Formula, Space group, Case, Theory, Remark, Result, measured
As1 O56 Ti8 V15, "R3, No. 146", -, DFT (r2SCAN), -, ΔH_f -2.7 eV atom⁻¹, -
chalcopyrite CuInS2, I-42d, -, hybrid DFT (HSE06), -, calculated band gap 1.2 eV, "band gap = 1.5 eV (tetragonal, direct)"
La2CuSnO6, P21/m, (10-1) surface, DFT (r2SCAN), -, E_surf 1.2 J/m², -
Ag1 Al1 O4 Zn2, "Pmn21, No. 31", (010) slab, DFT (r2SCAN), -, E_surf 0.9 J/m², -
ordered Sr0.5Ca0.5TiO3, "Pmc21, No. 26", -, DFT (r2SCAN), -, net magnetic moment μ 0.0 μB per atom, -
Bi7 Nb1 S48 Sb24, "Cm, No. 8", -, hybrid DFT (HSE06), -, calculated band gap 0.0 eV, -
wurtzite-derived beryllium silicon nitride, -, -, "r²SCAN+rVV10, averaged at 300 K", -, average hole effective mass 1.65 m0, -
As4 Ba3 Si2, "C2/c, No. 15", -, r²SCAN+rVV10, -, ΔH_f -1.0 eV atom⁻¹, -
Ag1 Mg2 Nd1, "Fm-3m, No. 225", -, DFT (r2SCAN), -, ΔH_f -0.1 eV atom⁻¹, -
Sc3 Si5, "P-62m, No. 189", (20-21) slab, DFT (r2SCAN), -, E_surf 1.2 J/m², -
Ga1 Hf3 N1, "Cmcm, No. 63", (130) slab, the study of adsorption in HSE06 (starting from r²SCAN's structures), -, energy of hydrogen adsorption with the Heyd–Scuseria–Ernzerhof (HSE06) functional -1.408 eV, -
Heusler Ni2MnSn, -, (110) slab, DFT (r2SCAN), -, H2O adsorption energy (r2SCAN) -0.56 eV; NH3 adsorption energy (r2SCAN) -0.82 eV; r2SCAN adsorption energy difference (H2O minus NH3) 0.255 eV, -
Co15 Ge16 Mg16 Sn1, "I-42m, No. 121", -, DFT (r2SCAN), -, calculated band gap 0.0 eV, -
As4 Cd1 Ga4 S1, "R3m, No. 160", (11-20) slab, r²SCAN+rVV10, -, E_surf 0.8 J/m², -
Ag2 Mg1 Si1 Te4, "I-4, No. 82", -, r²SCAN+rVV10, -, cell volume per atom 31 Å^3/atom, -
ordered HfGa1.5Al0.5, "Cmmm, No. 65", -, DFT (r2SCAN), −1.11 eV on another face, adsorption energy E_ads of N at the r2SCAN level -1.50 eV, -
Be1 Hg3 Te4, "P-43m, No. 215", -, hybrid DFT (HSE06), -, calculated band gap 0.9 eV, -
Sb1 Zr2, "I4/mmm, No. 139", (116) slab, DFT (r2SCAN), -, WF 3.6 eV, -
Ru3 Si2 W1, "P4/mmm, No. 123", (110) slab, "PET-MAD, on structures that it relaxed and DFT didn't", "on (110), next to Ru", "dissociation barrier of adsorbed H2 (MLIP, on MLIP-relaxed structures) 0.13 eV; transition-state energy for H2 dissociation (MLIP energies and geometries) -0.32 eV; machine-learned force field (MLFF) energy of side-by-side H2 dissociation products at MLFF-optimized geometries -0.33 eV", -
Al1 C1 Fe3, "R-3m, No. 166", -, DFT (r2SCAN), -, "highest magnetic moment on any atom 2.13 Bohr magnetons; J_s 0.00 T; magnitude of the spin polarisation of the Fermi-level density of states 0.00 %; lowest energy among non-FM spin configurations, referenced to FM -84 meV per magnetic atom", -
Au7 Ba12 Mg1, "R-3, No. 148", (11-20) slab, the study of adsorption in HSE06 (starting from r²SCAN's structures), -, CO adsorption energy (HSE06) -1.25 eV, -
Y2Si2O7, P21/m, -, "derived from the study of a defect (r²SCAN, against HSE06's band edges), and from the study of self-trapping (r²SCAN, with the carrier's self-interaction removed)", -, energy cost of replacing a hole with a proton -1.08 eV, -
Al5 Fe1 Mn4, "P4/m, No. 83", -, DFT (r2SCAN), -, cell volume per atom 14 Å^3/atom, -
LiSbSe2, Pnma, -, r²SCAN+rVV10, -, net magnetic moment μ 0.0 μB per atom, -
Ba1 Bi1 In1 O6 Sr1, "F-43m, No. 216", (311) slab, DFT (r2SCAN), perhaps lowered by a distortion, E_surf 1.1 J/m², -
Hg2Nb2O7, Fd-3m, -, "HSE06 with spin-orbit coupling where it matters, at 300 K", -, conduction-band DOS effective mass from HSE06 0.29 m0, -
N4 Na1 Zr3, "R-3m, No. 166", -, DFT (r2SCAN), -, G-modulus 103 GPa; E-modulus 253 GPa, -
Mn1 O8 Pd1 Sr4, "Cmmm, No. 65", -, DFT (r2SCAN), the magnetic order is undecided, "highest magnetic moment on any atom 2.47 Bohr magnetons; J_s 0.20 T; magnitude of the spin polarisation of the Fermi-level density of states 54 %; lowest energy among non-FM spin configurations, referenced to FM 1 meV per magnetic atom", -
Al16 Ge8 Mg8 N31 P1, "Cm, No. 8", -, r²SCANh, -, net magnetic moment μ 0.0 μB per atom, -
Fe1 Ga6 Ge6 Tb4, "Im-3m, No. 229", (111) slab, RPBE, -, E_ad of N using RPBE 0.35 eV, -
Br24 H32 N8 Si1 Te3, "Pm-3m, No. 221", -, HSE06+D3, -, calculated SOC-corrected band gap 2.22 eV; theoretical density 3.57 g/cm³; formation energy ΔE_cp relative to the most competing phases 11 meV/atom, -
Cu3 O4 Si1, "I-42m, No. 121", -, r²SCAN+U, -, net magnetic moment μ 0.0 μB per atom, -